First-principles data

Calculations on a slab model of the tetragonal HfO2 (001) surface (P42/nmc, free-standing, 6 cation layers) (3.6 × 3.6 × 5.2 Å cell setting, each surface with 1 × (2 N in place of 3 O) per 25 Å² cell) with r²SCAN+rVV10 (remark: not checked against measurements; the film left that phase as it relaxed, and what it became depends on the search) yield an average nearest-neighbour bond length in cation plane 1 counted inwards from the surface (mean of upper and lower faces) of 2.070 angstrom, an average nearest-neighbour bond length in cation plane 2 counted inwards from the surface (mean of upper and lower faces) of 2.125 angstrom and an average nearest-neighbour bond length in cation plane 3 counted inwards from the surface (mean of upper and lower faces) of 2.132 angstrom.
With r²SCAN+rVV10, we obtain for a slab model of the tetragonal Hf0.5Zr0.5O2 (101) surface (P42/nmc, free-standing, 5 cation layers) (indices based on a 3.6 × 3.6 × 5.2 Å unit cell, layered Hf/Zr ordering, 1 adsorbed HF per face, 45 Å² surface cell) (remark: not checked against measurements; sensitive to the arrangement of H) an average bond length d_avg in cation layer 1 counted from the side where the vacuum level is higher of 2.121 angstrom, an average bond length d_avg in cation layer 2 counted from the side where the vacuum level is higher of 2.151 angstrom, an average bond length d_avg in cation layer 3 counted from the side where the vacuum level is higher of 2.153 angstrom, an average bond length d_avg in cation layer 4 counted from the side where the vacuum level is higher of 2.152 angstrom and an average bond length d_avg in cation layer 5 counted from the side where the vacuum level is higher of 2.120 angstrom.
With r²SCAN+rVV10, we obtain for a vacuum-separated ZrO2 (100) slab containing 6 cation planes and constructed from the non-centrosymmetric orthorhombic structure (space group Pca2_1) (polar c axis, -1.5% in-plane biaxial strain, unpassivated) (remark: not checked against measurements) an average nearest-neighbour bond length in cation plane 1 counted inwards from the surface (mean of upper and lower faces) of 2.046 angstrom, an average nearest-neighbour bond length in cation plane 2 counted inwards from the surface (mean of upper and lower faces) of 2.111 angstrom and an average nearest-neighbour bond length in cation plane 3 counted inwards from the surface (mean of upper and lower faces) of 2.126 angstrom.
With r²SCAN+rVV10, we obtain for a free-standing (001) film of 10 cation layers cut from rutile (P42/mnm) TiO2 (2×2 cell, with 8 H2O taken up on each face per 84 Å² cell) (remark: not checked against measurements) an average nearest-neighbour bond length in cation plane 1 counted inwards from the surface (mean of upper and lower faces) of 1.922 angstrom, an average nearest-neighbour bond length in cation plane 2 counted inwards from the surface (mean of upper and lower faces) of 1.948 angstrom, an average nearest-neighbour bond length in cation plane 3 counted inwards from the surface (mean of upper and lower faces) of 1.950 angstrom, an average nearest-neighbour bond length in cation plane 4 counted inwards from the surface (mean of upper and lower faces) of 1.952 angstrom and an average nearest-neighbour bond length in cation plane 5 counted inwards from the surface (mean of upper and lower faces) of 1.953 angstrom.